Within r²SCAN, an oxygen interstitial in S3 Se1 Zn4 in P$\bar{4}$3m, cubic (atomically ordered alloy) is found to have a shortest O–S bond length, q = +1 of 1.60 Å, a shortest O–S bond length, q = 0 of 1.67 Å and a shortest O–Zn bond length, q = -2 of 1.98 Å.